formula; case; theory; remark; quadrupole coupling C_Q of ⁶⁷Zn [MHz]
a-InGaZnO4 (low density, 4.75 g/cc); "Zn atom (bonded to 4 O; 3.08 Å from the defect) at an O vacancy (charge 0; the missing O was bonded to 1 In and 3 Zn; nearest metals Zn at 1.6 Å, In at 1.6 Å, Zn at 2.3 Å, Zn at 3.0 Å and Zn at 3.1 Å)"; LAK on r²SCAN geometries; "such values missed their lab check; a learned potential made the glass; includes a lasting rearrangement of the glass"; 8.2